Calculated properties

We ran revTPSS on palmierite-type Nb2Ba3O8 in R-3m (+1% biaxial strain in the (0001) plane) (remark: doubtful) and found that its directionally averaged hole effective mass (harmonic mean) is 3.083 m₀. When TiY2CaP4 in P2/m is calculated with PBEsol+DMFT, the largest screened d-shell local moment in the paramagnetic phase is 0.059 μ_B, the instantaneous d-shell moment (maximum over sites) is 1.509 μ_B and the quasiparticle mass enhancement is 1.056.